DFT results

When an O atom (bonded to 1 In, 1 Ga and 1 Zn at 1.83 to 2.04 Å) in low-density a-InGaZnO<sub>4</sub> model with ρ = 4.75 g·cm⁻³ (undefected host, quenched structure no. 2) is calculated with r2SCAN (remark: such values missed their lab check; a learned potential made the glass), the quadrupole coupling C_Q of ¹⁷O is 5.31 MHz and the field-gradient asymmetry η is 0.28.